{"formula": "tetragonal Ba₂MgF₆", "sg": "I4/mmm", "case": "(001)-plane biaxial strain: +0.75%", "xc": "PBEsol", "remark": "without LO-TO splitting", "highest Γ-point phonon frequency [1/cm]": 543}
{"formula": "cubic NiGe₂", "sg": "Fm3̄m", "case": "keeping the NiSi₂ lattice", "xc": "PBEsol", "magnetization M [μB per atom]": 0.0}
{"formula": "tetragonal Ag₂BiGaSe₄", "sg": "I4̄", "xc": "EV93", "mean high-frequency relative permittivity": 8.144, "orientationally averaged refractive index in the long-wavelength limit": 2.854}
{"formula": "Mg3Cu4Al", "sg": "P4/mmm", "xc": "PET-OMat-S (machine-learned potential)", "remark": "without LO-TO splitting", "highest Γ-point phonon frequency [1/cm]": 283}
{"formula": "hexagonal SrPdMg", "sg": "P6̄m2", "case": "keeping the SrPdIn lattice", "xc": "HSE06", "D(E) averaged from about 0.2 eV below to about 0.2 eV above E_F [states/eV per atom]": 0.368, "average v_F [10⁵ m/s]": 8.043}
{"formula": "trigonal Pb₂CoZnO₂Se₂", "sg": "P3m1", "xc": "HISS", "remark": "not the ground state; without LO-TO splitting", "highest Γ-point phonon frequency [1/cm]": 593}
{"formula": "tetragonal Ti₂Ru", "sg": "I4/mmm", "xc": "SCAN", "D(E) averaged from about 0.2 eV below to about 0.2 eV above E_F [states/eV per atom]": 0.997, "average v_F [10⁵ m/s]": 3.087}
{"formula": "cubic RbBaHgSb", "sg": "F4̄3m", "case": "keeping the KBaHgSb lattice", "xc": "r²SCAN", "average nearest-neighbor distance [Å]": 3.602, "average distance from the Rb site to its 8 nearest neighbors [Å]": 3.602}
{"formula": "tetragonal SrHg₂Mg₂", "sg": "I4/mmm", "xc": "HSE06", "D(E) averaged from about 0.2 eV below to about 0.2 eV above E_F [states/eV per atom]": 0.483}
{"formula": "orthorhombic Sr₂PtO₄", "sg": "Cmmm", "xc": "PBEsol", "remark": "without LO-TO splitting", "highest Γ-point phonon frequency [1/cm]": 525}
{"formula": "rhombohedral Ca₄N₂ClI", "sg": "R3̄m", "xc": "PBEsol", "calculated smallest direct gap [eV]": 2.295}
{"formula": "hexagonal Ti₂Ga", "sg": "P6₃/mmc", "xc": "r²SCAN", "D(E) averaged from about 0.2 eV below to about 0.2 eV above E_F [states/eV per atom]": 1.070, "modulus of rigidity (Hill average) [GPa]": 71.58, "Young's modulus (Voigt–Reuss–Hill average) [GPa]": 181.3, "elastic modulus C11 [GPa]": 231.2, "elastic modulus C12 [GPa]": 115.9, "elastic modulus C13 [GPa]": 59.16}